First-principles data

With DFT (PBEsol), we obtain for RbLuO2 in P63/mmc a lowest optical-branch frequency at the BZ center (negative for an imaginary mode) of 40.11 1/cm, a mean high-frequency relative permittivity of 3.910, a direction-averaged n(0) of 1.977 and a refractive index difference n_e − n_o of -0.102.

Calculations on intermetallic Li2Zn in No. 63 with r2SCAN meta-GGA yield a lowest optical-branch frequency at the BZ center (negative for an imaginary mode) of 25.58 1/cm.

Calculations on Y2Pt6B in Fm-3m with DFT (PBEsol) yield a lowest optical-branch frequency at the BZ center (negative for an imaginary mode) of 76.19 1/cm.

With DFT (PBEsol), we obtain for intermetallic PdAu2Sn4 in No. 166 (+3% uniaxial deformation along [0001], cell otherwise fixed) a lowest optical-branch frequency at the BZ center (negative for an imaginary mode) of 25.11 1/cm.

Calculations on SrAu4Sb in F-43m with PET-OMat-S (machine-learned potential) yield a lowest optical-branch frequency at the BZ center (negative for an imaginary mode) of 24.72 1/cm.

Calculations on yttrium zinc silicide (Y2ZnSi2) in No. 71 with HSE12s yield a lowest optical-branch frequency at the BZ center (negative for an imaginary mode) of 90.88 1/cm.

With rVV10, we obtain for S2SeSn2Te in No. 156 a lowest optical-branch frequency at the BZ center (negative for an imaginary mode) of 24.30 1/cm.

Calculations on intermetallic TaAu in No. 123 with r2SCAN meta-GGA yield a lowest optical-branch frequency at the BZ center (negative for an imaginary mode) of 104.0 1/cm.